{"compound": "SnSi5C6", "space_group": "C2", "system": "at 15 GPa", "method": "GFN1-xTB (tight binding)", "hole mass (harmonic mean over directions) [m_e]": 0.807}
{"compound": "LiAgF2", "space_group": "No. 166", "system": "-1% uniaxial strain along [1-100]", "method": "GGA-PBE", "electron effective mass [electron masses]": 1.05}